Computed values

At the PBEsol (partly with r2SCAN force constants) + T-matrix and Boltzmann transport level, a Sb atom occupying a C lattice site (Sb<sub>C</sub>) in zinc blende SiC (charge +1, no free-carrier scattering, 1e20 defects/cm³) (remark: the same calculation in r2SCAN missed its lab check on dopants that give free carriers; the defect's scattering is probably a little low; may not be converged in the phonon mesh) shows a lattice thermal conductivity at 300 K with a boundary scattering length of 20 nm of 28.0 W m-1 K-1, a lattice thermal conductivity at 300 K with a boundary scattering length of 100 nm of 58.7 W m-1 K-1 and a lattice thermal conductivity at 300 K with a boundary scattering length of 1000 nm of 90.6 W m-1 K-1.
At the r2SCAN+rVV10 level, ZnEt2 adsorbed on hydroxylated monoclinic ZrO2(-111), with 4.5 bridging OH per nm² (coverage 0.75 per nm², intact) (remark: a bond of the surface opens) shows a shortest adsorbate–surface C–Zr distance of 2.70 Å, a shortest adsorbate–surface H–Zr distance of 2.33 Å, a shortest adsorbate–surface Zn–O distance of 2.07 Å and a largest change in Zn-C bond length on adsorption of 0.126 Å.
At the transition-state theory on rev-vdW-DF2//r2SCAN+rVV10 level, the reaction MoO2Cl2 → MoO2Cl* + Cl* at a full inhibitor layer of HCOOH (bound by HCOOH → CHO2* + ½ H2; 5.6 per nm²) on bare TiN(100) surface (1.78 nm² cell, gas at 10 Pa) (remark: not checked against measurements; from a constrained structure, not a true saddle; the inhibitors move aside, over an unknown barrier; with estimated vibrations) shows a lg(k/s⁻¹) for the reaction starting from the adsorbed state, 400 °C of -4.1.
According to RPBE, the CsCl-type RuAl(110) / C11b WSi2(110) junction (listed from the bottom up, matched at 11:8 surface cells, strained by up to 2.1%, each crystal's close-packed rows turned from the last one's by 13°) (remark: the same calculation in r2SCAN missed its lab check; an idealized interface) has a W<sub>ad</sub> (WSi<sub>2</sub> on RuAl) of 3.27 J m⁻².
According to ωB97M-V/C-PCM//B3LYP-D4 with no outer waters and a literature proton hydration energy, the aqueous equilibrium [Cu(C3H4N2)(H2O)3]⁺ ⇌ [Cu(C3H4N2)(OH)] + 2 H2O + H⁺ (ligand, in any protonation state: pyrazole) (remark: the same calculation in ωB97M-V/SMD missed its lab check) has a pK_a at 25 °C of 6.5.
At the r²SCAN level, an In atom (bonded to 5 O; 3.19 Å from the defect) at interstitial H (charge -1; as a hydroxyl; nearest metals In at 2.5 Å, In at 2.7 Å, Ga at 2.8 Å, In at 2.8 Å and In at 2.9 Å) in amorphous 2:2:1 indium-gallium-zinc oxide (remark: such values missed their lab check, which had only other elements; a learned potential made the glass; metals trap two of the electrons, and in HSE06 such forms are almost never as stable as charge +1) shows a ¹¹⁵In quadrupolar coupling constant C_Q of -68 MHz and an asymmetry parameter η of the electric field gradient tensor of 0.83.
At the r²SCAN level, C at the Mo(110)/TaN(0001) coincidence interface with Ta-terminated WC-type TaN (one solute atom per 1.05 nm², matched at 15:14 surface cells, rotated by 0.4°, TaN strained by 1.4% and -0.7%) (remark: not checked against measurements; an idealized interface, with no sites tried inside the TaN; the host has moments that may be an artifact) shows a surface segregation energy of an interstitial solute from bulk Mo onto the TaN fracture surface (< 0 when bound) of -2.03 eV.
At the RPBE-D3//r2SCAN+rVV10 level, HCl adsorbed on chlorinated α-Al2O3(0001), with 5.1 terminal Cl and 5.1 bridging OH per nm² (coverage 0.73 per nm², intact) (remark: not checked against measurements) shows an adsorption energy (negative if bound) of -0.08 eV.
According to r2SCAN+rVV10, La in place of Hf paired with a vacancy of O at the head-to-tail 90° domain wall on (011) in polar orthorhombic (Pca21) HfO2 (a twin that exchanges b and c, by the operation (a,c,b), charge +1, defect at (0.5, 0, 0.5) and (0.25, -0.25, 0.75) of the non-polar parent's cell, 3-fold O site, one defect per 74 Å² of wall, wall moving with oxygen staying in its cation tetrahedron) (remark: not checked against measurements; the periodic cell distorts the wall's potential step; the wall slides freely from some places; only estimated from the clean wall's barrier; uncorrected for its images' field, which can attract the wall) has a highest overall energy barrier for domain-wall motion past the defect in the easier direction of 0.965 eV and an overall energy barrier for the domain wall to pass the defect, harder direction of 1.291 eV.
According to r2SCAN on HSE06 geometries, Pt on Si's site next to interstitial F in diamond cubic Si [Fd-3m] (charge 0, spin 1/2, about Cs symmetry, nucleus: Si with 4 Si at 2.36 Å, 5.93 Å from the atom with the most spin, mean of 2 alike) (remark: sensitive to the k-mesh) has a Voronoi spin population of the atom of 0.035 electrons.
According to r2SCAN+rVV10//rev-vdW-DF2, decomposition of adsorbed CCCCC to adsorbed CCC and adsorbed C2 on Ni/Si-terminated NiSi(111) (remark: the same calculation in rev-vdW-DF2 missed its lab check; the surface itself rearranges) has a reaction barrier measured from the adsorbed reactant of 1.07 eV.
According to B2GP-PLYP-D3(BJ)//ωB97X-D3(BJ), gaseous FeI(CO)3⁻ (triplet, anion of: tricarbonyliodoiron) (remark: the singlet is spin-contaminated, so the true gap is probably about twice this; a ground state's spin is unsure; spin-contaminated) has a relative electronic energy of the singlet (triplet = 0) of -0.92 eV.
At the r²SCAN level, substitutional Fe on the Zn site at the (111) intrinsic stacking fault in ZnTe [F-43m, no. 216] (charge +1) shows a magnetic moment of the iron atom on the lattice site closest to the fault of 3.68 μB and a μ(Fe) far from the fault of 3.68 μB.
According to ωB97M-V/SMD//B3LYP-D4, the aqueous oxidation of the Si-H bond of Si(SiH3)3-H (a cluster model of silicon) by H2O2 with F⁻ (3 further explicit waters, etchant at 1 mol/L, its parts already together, multistep oxidation) (remark: this method missed its lab check) has a gas-phase electronic energy term in the Gibbs free energy barrier ΔG‡ at 25 °C of 34.9 kJ mol⁻¹, a continuum solvation contribution to the Gibbs energy of activation at 25 °C of 52.2 kJ mol⁻¹, a zero-point vibrational energy (ZPVE) contribution to the Gibbs energy of activation at 25 °C of -7.3 kJ mol⁻¹, a thermal enthalpy contribution to the Gibbs free energy of activation at 25 °C of 4.2 kJ mol⁻¹ and an activation entropy term −TΔS‡ at 25 °C of 43.5 kJ mol⁻¹.
According to ωB97M-V//ωB97X-D3(BJ), the gas-phase protolysis Ru(C2H5)Cp(CO)2 + HI → RuCpI(CO)2 + C2H6 (remark: this method missed its lab check on transition metals' reaction enthalpies) has a H(products) − H(reactants) at 298 K of -145.7 kJ mol⁻¹, a Gibbs free energy of the products relative to the reactants at 100 °C and 1 bar of -147.6 kJ mol⁻¹, a Gibbs free energy of the products relative to the reactants at 200 °C and 1 bar of -147.7 kJ mol⁻¹, a Gibbs free energy of the products relative to the reactants at 300 °C and 1 bar of -147.6 kJ mol⁻¹ and a Gibbs free energy of the products relative to the reactants at 400 °C and 1 bar of -147.3 kJ mol⁻¹.
At the harmonic transition-state theory on r2SCAN+rVV10//rev-vdW-DF2 level, CCCHCC(ads) → CHCC(ads) + C2(ads) on ScSi(010) (Sc/Si termination, cell axes c < a < b) (remark: the same calculation in rev-vdW-DF2 missed its lab check on barriers) shows a log10 of the forward rate coefficient in s⁻¹ at 200 °C of 1.6, a log10 of the forward rate coefficient in s⁻¹ at 300 °C of 3.6 and a log10 of the forward rate coefficient in s⁻¹ at 400 °C of 5.0.